Computed values

| formula | space group | method | remark | result |
|---|---|---|---|---|
| TaMo4Se10 | P1, No. 1 | r²SCAN+D3(BJ) | - | atomic volume 20.6 A^3/atom |
| Co2AgSn4 | R-3m, No. 166 | DFT-LDA | - | atomic volume 18.6 A^3/atom |
| VFe3 | Pm-3n, No. 223 | DFT (PBEsol) | doubtful | total magnetic moment per atom 1.25 Bohr magnetons per atom |
| CoMn2Ni6 | C2/m | SevenNet-0 (machine-learned potential) | - | Hill-averaged shear modulus G_H 52.50 GPa; E_Hill 140.7 GPa; Poisson's ratio (Voigt–Reuss–Hill average) 0.340; polycrystalline P-wave velocity 5.002 km s⁻¹; speed of sound (shear waves, polycrystal) 2.462 km s⁻¹; Debye temperature from elastic constants 369.0 K |
| BiAs2InSe2Te4 | Pm | rev-vdW-DF2 | - | ΔH_f -0.12 eV per atom |
| Hf2TiRu | P4/mmm, No. 123 | r2SCAN meta-GGA | - | electronic density of states near the Fermi level (within about 0.2 eV) 1.181 states/eV per atom; Fermi-surface average of v_F 3.029 10⁵ m/s |
| BaAg2SiTe3Se | Cmm2, No. 35 | MACE-MPA-0+D3(BJ) (machine-learned potential) | - | atomic volume 29.3 A^3/atom |
| ordered Hf0.6Ti0.4O2 | R-3m, No. 166 | r2SCAN meta-GGA | - | calculated E_g (direct) 2.311 eV |